DFT results

1. MnPd7 (Fm-3m): DFT-r2SCAN Mn-3d N(EF) per eV per Mn atom 0.085, Pd-4d N(EF) per eV per Pd atom 1.13
2. Y₂HfN₃ (Immm, orthorhombic): DFT-r2SCAN bare plasma frequency ωpl 5.17 eV, Fermi velocity vF (rms) 8.89 ×10⁵ m/s, product of resistivity and mean free path 16.6 ×10⁻¹⁶ Ω m², minimum plasma frequency 4.89 eV, largest principal plasma frequency 5.48 eV, resistivity–mean free path product along the best axis 15.1 ×10⁻¹⁶ Ω m²
3. Rb₂SiP₄O₁₃ (P1̄, triclinic): DFT-r2SCAN bulk-to-shear modulus ratio 1.44, vl 4.68 km s⁻¹, transverse sound velocity 2.81 km s⁻¹, average elastic wave velocity vm 3.11 km s⁻¹, T_Debye 384 K, κL,min 0.99 W/m·K
4. SrCaMnTiO₆ (P2₁, monoclinic): r2SCAN+U stiffness matrix element C44 112 GPa, stiffness matrix element C55 116 GPa, stiffness matrix element C66 78.7 GPa, stiffness matrix element C15 3.2 GPa, stiffness matrix element C25 2.0 GPa, stiffness matrix element C35 -4.3 GPa
5. La₃Pt₇Si₄ (C2/m, monoclinic): DFT-r2SCAN reflectance (λ = 450 nm) 50 %, reflectance (λ = 550 nm) 49 %, reflectance (λ = 633 nm) 46 %, reflectance (λ = 650 nm) 45 %
6. BaCaAuBi (F4̄3m, cubic): r2SCAN+rVV10 shear modulus μ 11.1 GPa, modulus of elasticity in tension 30.4 GPa, Poisson's ratio ν 0.37, crystallographic density Dx 7.73 g/cm³, bulk modulus 40.1 GPa, universal anisotropy factor AU 4.8
7. MoTe2 (P-6m2): r2SCAN+rVV10 effective mass of conduction electrons within the a–b plane 0.65 m_0, electron mass parallel to the c-axis 0.90 m_0
8. Pr₂Sm₃NpN₆ (C2/m, monoclinic): DFT-r2SCAN (remark: 4f levels left out) N(EF) including spin-orbit coupling 0.17 per eV per atom
9. FeCo2Al4 (I4/mmm): r2SCAN + SOC magnetic anisotropy energy density 0.39 MJ/m³, E_MCA 0.073 meV per magnetic atom
10. Ca3PbPo4 (Pmmm): r2SCAN+rVV10 nearest-neighbour bond length d(Ca–Po) 3.24 Å, nearest-neighbour bond length d(Pb–Po) 3.27 Å
11. fransoletite (Ca₃Be₂(HPO₄)₂(PO₄)₂·4H₂O): DFT-r2SCAN computed min. direct gap 6.06 eV
12. La2BiO5 (P21/c): DFT-HSE06 computed E_gap with SO coupling 0.09 eV